Simulation summary

## NaMoO₃F (space group P2₁/m)
r²SCAN results
magnetic moment per atom: 0.00 μB/atom

## Li₂TaAl (space group P4mm)
r²SCAN results
formation energy: 0.02 eV per atom

## Be₂TiN₂ (space group P6₃/mmc)
HSE results
calculated energy gap: 1.30 eV

## rock-salt manganese mononitride
r²SCAN results
rigidity modulus: 129 GPa
Young's modulus E: 320 GPa